Calculations on a neutral cobalt-on-yttrium antisite (CoY) in YCoF5 (space group C2/c) (28-atom cell) with LDA yield a cell spin magnetic moment of 16 μ_B and a largest on-site spin moment of 2.778 μ_B. Calculations on a fluorine dopant on an oxygen site (F_O) (1-fold site) in vanadyl molybdate (VMoO5) (space group P4/n) (10% F) with optB88-vdW yield a cell spin magnetic moment of 3 μ_B and a largest on-site spin moment of 1.768 μ_B. Calculations on a neutral Li vacancy in RbLiCl2 (space group Cmcm) (48-atom cell) with r2SCAN+D3(BJ) yield a cell spin magnetic moment of 1 μ_B and a largest on-site spin moment of 0.424 μ_B. With r2SCAN, we obtain for a neutral Si vacancy in Tl2MnSiSe4 (space group I-42m) (32-atom cell) (remark: not the ground state) a cell spin magnetic moment of 16 μ_B and a largest on-site spin moment of 4.314 μ_B. Calculations on a neutral B vacancy in Ga2Al3BN6 (space group R3) (48-atom cell) with PBEsol+SOC yield a cell spin magnetic moment of 3 μ_B, a largest on-site spin moment of 0.425 μ_B and a largest orbital moment magnitude on any atom of 0.000 μ_B. Calculations on a neutral arsenic vacancy defect (VAs) in InAl3As2Sb2 (space group Cmm2) (32-atom cell) with SCAN+rVV10 (remark: doubtful: the moment doesn't fit the electron count, so bands are partly filled on this k-mesh) yield a cell spin magnetic moment of 0.778 μ_B and a largest on-site spin moment of 0.053 μ_B. With r2SCAN+D3(BJ)-ATM, we obtain for a neutral Cu interstitial in Bi3SbS3Te3 (space group Cm) (30-atom cell) (remark: doubtful) a cell spin magnetic moment of 0.333 μ_B and a largest on-site spin moment of 0.050 μ_B. With r2SCAN+D3(BJ), we obtain for a barium dopant on a lanthanum site (BaLa) in LaGe2TaO8 (space group I-4) (1 in 4) a cell spin magnetic moment of 1 μ_B and a largest on-site spin moment of 0.211 μ_B. With r2SCAN, we obtain for a neutral aluminum vacancy defect (VAl) in NaTl2AlF6 (space group Fm-3m) (40-atom cell) a cell spin magnetic moment of 1 μ_B. With r2SCAN+D3(BJ)-ATM, we obtain for an antimony dopant on a mercury site (SbHg) in HgRhF6 (space group R-3) (1 in 4) a cell spin magnetic moment of 3 μ_B and a largest on-site spin moment of 0.615 μ_B. Calculations on Au substituting for Mg in Rb3MgH5 (space group I4/mcm) (1 in 4) with r2SCAN yield a cell spin magnetic moment of 1 μ_B and a largest on-site spin moment of 0.113 μ_B. Calculations on a germanium dopant on an aluminum site (GeAl) in chalcopyrite silver aluminium diselenide (1 in 10) with WC (remark: doubtful: the moment doesn't fit the electron count, so bands are partly filled on this k-mesh) yield a cell spin magnetic moment of 0.865 μ_B and a largest on-site spin moment of 0.096 μ_B.